Calculated properties

Hf2Ti2C3N in R-3m, (11-20) surface, 7.9 Å film / DFT-LDA / electronic density of states near the Fermi level (within about 0.2 eV): 0.304 states/eV per atom
Cu3Au-type Pt3Mn(111), d_slab = 6.7 Å / GGA-PBEsol / electronic density of states near the Fermi level (within about 0.2 eV): 1.115 states/eV per atom / electron spin polarization in an energy window around E_F: 1.66 % / maximum site-projected spin moment: 3.939 μ_B
Au(001) in Fm-3m, No. 225, d_slab = 10.4 Å / GGA-PBE / electronic density of states near the Fermi level (within about 0.2 eV): 0.304 states/eV per atom
WC-type NbN(11-20), d_slab = 8.9 Å / GGA-PBE / electronic density of states near the Fermi level (within about 0.2 eV): 0.553 states/eV per atom
AlNi, (110) surface slab, thickness ≈ 14 Å, Fe substituted for the outermost Al / GGA-PBEsol / electronic density of states near the Fermi level (within about 0.2 eV): 0.670 states/eV per atom / electron spin polarization in an energy window around E_F: -37.87 % / maximum site-projected spin moment: 2.992 μ_B
MoReSe4 in Cm, sheet, 1 layer / DFT-LDA / electronic density of states near the Fermi level (within about 0.2 eV): 0.429 states/eV per atom
FeB(001) in Cmcm, No. 63, d_slab = 5.9 Å / GGA-PBEsol / electronic density of states near the Fermi level (within about 0.2 eV): 0.802 states/eV per atom / electron spin polarization in an energy window around E_F: -52.61 % / maximum site-projected spin moment: 1.690 μ_B
La2CCl(11-20) in R-3m, No. 166, d_slab = 3.8 Å / GGA-PBE / electronic density of states near the Fermi level (within about 0.2 eV): 1.015 states/eV per atom